Formula  Case  Functional  Remark  Shortest distance from the molecule's Ru to an inhibitor's H [Å]  Height of the precursor's Ru above the undisturbed layer's top heavy atom [Å]  Net Bader charge of the adsorbed molecule [e]
bare Cu(111)  bis(ethylcyclopentadienyl)ruthenium adsorbed on a full inhibitor layer of octylphosphonic acid (bound by OctPO3H2 → PC8H18O3* + ½ H2; 5.4 per nm²), less one molecule per cell,, 1.48 nm² cell  r²SCAN+rVV10  the reference layer relaxed to a lower form  3.10  2.8  0.02